First-principles data

[DFT-r2SCAN] Ta2Nb2V7Ge [P3m1]: energy of formation = -0.2 eV/atom
[r2SCANh] Na2AgAuS2 [C2/m, No. 12]: energy of formation = -0.8 eV/atom
[DFT-r2SCAN] Mn3Ni2Zn [P-3m1, No. 164]: energy of formation = -0.2 eV/atom
[DFT-r2SCAN] InGaAl5Sb6As [P1, No. 1]: energy of formation = -0.3 eV/atom
[DFT-HSE06] mercury(I) molybdate [P2_1/c, No. 14]: energy of formation = -1.3 eV/atom
[DFT-r2SCAN] lanthanum orthotantalate [P2/c, No. 13]: energy of formation = -3.5 eV/atom
[r2SCANh] Zn10Si9As16Te4 [I-4]: energy of formation = -0.3 eV/atom
[DFT-r2SCAN] Pd2ZrS4 [I4_1/a, No. 88]: energy of formation = -1.0 eV/atom
[DFT-HSE06] type-I clathrate elemental tin [Pm-3n, No. 223]: energy of formation = 0.0 eV/atom; vs experiment: Sn (grey tin, Fd-3m): formation enthalpy = -2.09 kJ/mol, or -0.0217 eV/atom (298 K, relative to white tin)
[DFT-r2SCAN] Zr4CN3 [P3m1, No. 156]: energy of formation = -1.7 eV/atom
[DFT-r2SCAN] CdGe4Si4S [R3m]: energy of formation = -0.1 eV/atom
[DFT-r2SCAN] Si3O6I [C2/m]: energy of formation = -2.7 eV/atom
[DFT-r2SCAN] MgSc3CrZr3N8 [Pmmm, No. 47]: energy of formation = -1.8 eV/atom
[DFT-PBEsol] TaCu3 [P4/mmm, No. 123]: energy of formation = 0.1 eV/atom
[DFT-r2SCAN] SrIr2O7 [Imma, No. 74]: energy of formation = -1.2 eV/atom
[DFT-r2SCAN] ThAsH [P-6m2]: energy of formation = -1.3 eV/atom